First-principles data

According to MS-B86bl, Ta at the Zr position in cubic Laves phase ZrCo$_{2}$ (1 in every 8 substituted) has a density of states within about 0.4 eV of the Fermi level of 1.227 states/eV per atom.
According to GGA-PBEsol, a (10$\bar{1}$0)-oriented trigonal WCo$_{4}$Al surface (space group P$\bar{3}$m1) (8.0-Å-thick slab) has a work function of 4.54 eV.
At the HSE level, a (11-20) film of MgYAu4Zn2 (about 9 Å thick) shows a work function of 4.20 eV.
According to PET-OMat-S (machine-learned potential), Li at the Na position in orthorhombic CsNa$_{2}$H$_{3}$ (space group Immm) (1 in every 18 substituted) has a substitution energy of -0.15 eV.